First-principles data

orthorhombic TiSe5 (space group Cmcm, orthorhombic), temperature: 300, doping: 20 | scattering in proportion to the density of states in r2SCAN with spin-orbit coupling | thermoelectric power for 10²⁰ electrons/cm³ at room temperature assuming a relaxation time inversely proportional to the density of states -22 μV/K | Seebeck coefficient α at room temperature for 10²⁰ cm⁻³ hole doping with relaxation time τ ∝ 1/DOS 31 μV/K
orthorhombic BaGe2 (space group Pnma, orthorhombic), temperature: 300, doping: 20 | scattering in proportion to the density of states in r2SCAN with spin-orbit coupling | thermoelectric power for 10²⁰ electrons/cm³ at room temperature assuming a relaxation time inversely proportional to the density of states -62 μV/K | Seebeck coefficient α at room temperature for 10²⁰ cm⁻³ hole doping with relaxation time τ ∝ 1/DOS 50 μV/K